Computed values

PbSnS2 in R-3m, #166, substitutional In impurity at the Sn site, 1 in 7 by MS-PBEl (remark: doubtful: it includes the strain energy of another functional's geometry) → substitution energy 0.30 eV
YRu2Ge2 in I4/mmm, Si substituting for Ge, 1 in 10 by DFT-PBEsol → substitution energy -0.69 eV
K2HgGeSe4 in I-42m, I substituting for Se, 1 in 16 by DFT-r2SCAN → substitution energy 0.62 eV
plumbic oxide in Pnma, #62, substitutional Na impurity at the Pb site, 1 in 8 by DFT-PBEsol → substitution energy 4.10 eV
InGa7P8 in Amm2, N substituting for P (site 3 of 4), 1 in 16 by DFT (LDA) (remark: doubtful: it includes the strain energy of another functional's geometry) → substitution energy 0.68 eV
CaPtAs in Pmc2_1, #26, substitutional Hf impurity at the Ca site (next to 4 As and 6 Pt), 1 in 8 by DFT-HSE06 (remark: doubtful: it includes the strain energy of another functional's geometry) → substitution energy 1.22 eV
Nb4Rh5As5 in I-4, #82, substitutional Sb impurity at the As site (8-fold site), 1 in 15 by DFT-HSE06 (remark: doubtful: it includes the strain energy of another functional's geometry) → substitution energy 0.15 eV
ordered ZrS1.5Te0.5 in C2/m, #12, substitutional As impurity at the S site (site 2 of 3), 1 in 18 by rVV10 → substitution energy 2.19 eV
ordered SnS1.5Te0.5, substitutional Nb impurity at the Sn site (next to 4 S and 2 Te) in a sheet, 1 in 12 by r2SCAN+D3(BJ) (remark: doubtful) → substitution energy -0.89 eV
K2BaThS4 in P2/m, #10, substitutional Br impurity at the S site (next to 2 Ba, 3 K and 1 Th), 1 in 16 by DFT-HSE06 (remark: doubtful: it includes the strain energy of another functional's geometry) → substitution energy 0.79 eV
Ba7Sr4Ca in P-3m1, #164, substitutional Y impurity at the Sr site (site 1 of 2), 1 in 16 by optB88-vdW (remark: doubtful: it includes the strain energy of another functional's geometry) → substitution energy 1.13 eV
MgGeP2 in I-42d, In substituting for Mg, 1 in 10 by MS1 (remark: doubtful: it includes the strain energy of another functional's geometry) → substitution energy 2.16 eV
chalcopyrite ZnGeP2 in I-42d, Mo substituting for Zn, 1 in 8 by DFT-r2SCAN → substitution energy 1.81 eV
Ti12ZnGa3 in P4/mmm, Ge substituting for Ga (site 2 of 2), 1 in 6 by r2SCAN+SOC (remark: doubtful: it includes the strain energy of another functional's geometry) → substitution energy -0.34 eV
ordered Sn0.375Ge0.375Si0.25 in Pmm2, #25, substitutional As impurity at the Si site (next to 2 Ge and 2 Sn), 1 in 8 by DFT-r2SCAN (remark: doubtful) → substitution energy 0.04 eV
ordered Mg0.75Zn0.25O in Imm2, #44, substitutional Ga impurity at the Zn site, 1 in 4 by DFT-r2SCAN → substitution energy 1.10 eV
Mn2GeBr6 in C2/m, #12, substitutional Fe impurity at the Mn site, 1 in 8 by MACE-MPA-0 (machine-learned potential) (remark: doubtful: it includes the strain energy of another functional's geometry) → substitution energy 1.24 eV
CsRbMgSn in Amm2, P substituting for Sn (site 1 of 2), 1 in 8 by DFT-HSE06 (remark: doubtful: it includes the strain energy of another functional's geometry) → substitution energy -0.39 eV
L12 TiPd3 in Pm-3m, #221, substitutional Au impurity at the Ti site, 1 in 8 by DFT-PBEsol (remark: doubtful) → substitution energy 1.77 eV
gamma′-trinickel aluminide, substitutional Au impurity at the Ni site, 1 in 24 by DFT-HSE06 (remark: doubtful) → substitution energy 0.58 eV
calcium wolframate in C2/c, #15, substitutional Co impurity at the W site, 1 in 4 by r2SCAN+rVV10 → substitution energy 8.94 eV
TaIrSi in Pnma, #62, substitutional Hf impurity at the Ta site, 1 in 8 by DFT-HSE06 (remark: doubtful: it includes the strain energy of another functional's geometry) → substitution energy -0.72 eV
Ni10Sn3 in P6_3/m, #176, substitutional In impurity at the Sn site, 1 in 6 by MS0 (remark: doubtful: it includes the strain energy of another functional's geometry) → substitution energy 0.54 eV
BaNi2Cu3 in Cmcm, #63, substitutional Mn impurity at the Ni site, 1 in 8 by DFT-r2SCAN → substitution energy -0.22 eV
Rb2LiAsO4 in P2_1, #4, substitutional Ba impurity at the Rb site (7-fold site), 1 in 8 by PET-OMat-S+D3(BJ) (machine-learned potential) → substitution energy -1.07 eV
LaRu2AlO6 in Pmn2_1, #31, substitutional Ba impurity at the La site, 1 in 4 by PET-OMat-S (machine-learned potential) → substitution energy 2.95 eV
Sc4InAlN6 in P2/m, #10, substitutional Pb impurity at the Al site, 1 in 4 by DFT-HSE06 (remark: doubtful: it includes the strain energy of another functional's geometry) → substitution energy 6.05 eV
Pt2Cu in P3m1, #156, substitutional Ag impurity at the Pt site (site 1 of 4), 1 in 24 by PET-MAD-S 1.6 (machine-learned potential) → substitution energy 0.60 eV
BaMnAl3 in Pm-3m, #221, substitutional Ca impurity at the Ba site, 1 in 8 by mBEEF (remark: doubtful: it includes the strain energy of another functional's geometry) → substitution energy -0.08 eV
Sr2CaTaO6 in P2_1/c, #14, substitutional Ba impurity at the Ca site, 1 in 4 by vdW-DF-cx (remark: doubtful: it includes the strain energy of another functional's geometry) → substitution energy 1.52 eV
SrLaFeSnO6 in Pc, #7, substitutional Sb impurity at the Sn site, 1 in 4 by DFT-r2SCAN (remark: not the ground state) → substitution energy 1.04 eV
permingeatite (Cu3SbSe4), substitutional Na impurity at the Sb site, 1 in 4 by DFT-PBEsol → substitution energy -0.13 eV